Simulation summary

With rev-vdW-DF2, we obtain for CHCCHCHC adsorbed on Ni(111) a Bader charge on the adsorbate (net) of -0.94 e, a work function shift on adsorption at 1 adsorbate per 0.85 nm² of -0.76 eV and a highest harmonic vibrational frequency of the adsorbate of 3058 cm-1.